PBEsol run on InGa3PBi3 (Amm2, #38) finished: θ_D from the mean sound velocity = 155.9 K
optB88-vdW run on RuSn2 (I4/mcm, #140), +2% biaxial strain in the (110) plane, other dimensions held finished: N(E) within ~0.2 eV of E_F = 0.755 states/eV per atom, energy difference ΔE with respect to the unstrained lattice = 11.81 meV/atom, mean in-plane normal stress in the tension-positive convention = 4.231 GPa